First-principles data

- a-In–Ga–Zn–O with cation ratio In:Ga:Zn = 2:3:1, O atom (bonded to 2 Ga and 1 Zn at 1.83 to 1.99 Å), defect-free quenched configuration #4: r²SCAN with semicore states (remark: such values missed their lab check; a learned potential made the glass) ¹⁷O QCC (C_Q) 5.79 MHz
- amorphous indium zinc oxide with an atomic In:Zn ratio of 1:3, O atom (bonded to 1 In and 3 Zn; 3.35 Å from the defect) (the lower in coupling of 2 such) at an O vacancy holding one H (charge -1; as H on metal; the missing O was bonded to 1 In and 3 Zn; nearest metals Zn at 1.5 Å, Zn at 1.9 Å, In at 2.2 Å, Zn at 2.7 Å and Zn at 2.9 Å): HSE06 on r²SCAN geometries (remark: such values missed their lab check; a learned potential made the glass; it may ionize in a larger cell; metals trap two of the electrons, and in HSE06 such forms are almost never as stable as charge +1) ¹⁷O QCC (C_Q) -3.01 MHz